| formula | symmetry | functional | result |
|---|---|---|---|
| trigonal Sr3CaTc2N6 | #164 | HSE06 hybrid DFT | calculated minimum direct band gap 2.26 eV; bandgap calculated with spin–orbit coupling (SOC) 2.13 eV |
| SrLa2Zn6 | P6/mmm | r2SCAN meta-GGA | reflectance at 450 nm 54 %; reflectance at 550 nm 59 %; reflectance at 633 nm 65 %; reflectance at 650 nm 66 % |
| triclinic C11H24BrNO2 | #2 | r2SCAN+rVV10 | average Bader volume per C atom 8.2 Å³; average Bader volume per H atom 6.2 Å³; average Bader volume per O atom 18.0 Å³; average Bader volume per N atom 7.3 Å³; average Bader volume per Br atom 41.4 Å³ |
| RbGaSnTe3 | Cmcm | r2SCAN+rVV10 | plasma frequency 1.22 eV; root mean square (RMS) electron velocity on the Fermi surface 5.95 ×10⁵ m/s; resistivity–mean free path product (ρλ) 213 ×10⁻¹⁶ Ω m²; minimum plasma frequency 0.39 eV; largest intraband plasma frequency 1.90 eV; ρλ product along the best axis 94.1 ×10⁻¹⁶ Ω m² |